Calculated properties

Calculations on a 2D slab of Ge1 Sb2 Te4 in R3m (1 layer thick) with rev-vdW-DF2 (remark: doubtful) yield an electron affinity of 4.9 eV.
Calculations on the (010) surface of Ga4AlAs5 in Cm (8.0 Å film) with HSE06@PBE yield an electron affinity of 3.8 eV.
With PBEsol, we obtain for the Hf1 O4 Si1(010) surface in Cmmm (9.8 Å thick) an electron affinity of 5.8 eV.
With PBE, we obtain for the (11-20) surface of CuPt-ordered GaAlAs2 in R3m (12.0 Å film) an electron affinity of 4.1 eV.
With PBE, we obtain for a 2D slab of Bi2 Ge1 Te4 in R3m (1 layer thick) (remark: doubtful) an electron affinity of 4.9 eV.
With PBEsol, we obtain for a thin (001)-oriented layer of Mg1 O1 (approximately 8 Å thick) an electron affinity of 1.6 eV.
Calculations on the Al1 Ga1 N3 Sc1(11-20) surface in P3m1 (6.4 Å thick) with PBE yield an electron affinity of 2.7 eV.
Calculations on the ordered NaCl0.6Br0.4(100) surface in C2/m (13.6 Å thick) with PBEsol yield an electron affinity of 2.0 eV.
With PBE, we obtain for the ordered Hg0.5Zn0.5S(11-20) surface in P3m1 (8.0 Å thick) an electron affinity of 4.4 eV.
With PBE, we obtain for the Cs1 F4 Sc1(100) surface in I-4m2 (12.2 Å thick) an electron affinity of 2.3 eV.
Calculations on the Ga1 N2 O1 P1(010) surface in Cm (17.6 Å thick) with LDA yield an electron affinity of 4.7 eV.
Calculations on a (001) film of TiO2 (about 9 Å thick) with PBEsol yield an electron affinity of 4.0 eV.